DFT results

compound	symmetry	case	functional	remark	result
(010) YMnAlO5 surface	Pbam	a half-occupied layer of Y termination above a half-occupied layer of O, a half-occupied layer of O, a half-occupied layer of Y and Al, from the bulk band edges	r2SCAN+U	-	electron affinity 3.22 eV
K2GeF6	P-3m1	point defect Ga(Ge)	DD-RSH-CAM	further charges may be stable	transition level above valence band (0/-1) 5.02 eV; transition level below conduction band (0/-1) 8.45 eV
Sr2InNbO6	P2_1/c	point defect V(O), Wyckoff 4e, fractional coordinates (0.26, 0.73, 0.46), defect formation energy minimized over allowed chemical potentials	r2SCAN with HSE06 band edges	-	formation energy with Fermi level at valence band top (charge +2) -4.56 eV; formation energy with Fermi level at valence band top (charge +1) -1.38 eV; formation energy with Fermi level at valence band top (charge 0) 1.81 eV; formation energy with Fermi level at valence band top (charge -1) 6.31 eV; formation energy with Fermi level at valence band top (charge -2) 11.55 eV
(011) Li3Sr2NbN4 surface	Pnnm	Li termination above Li and N, from the bulk band edges	HSE06	-	ionization energy 3.39 eV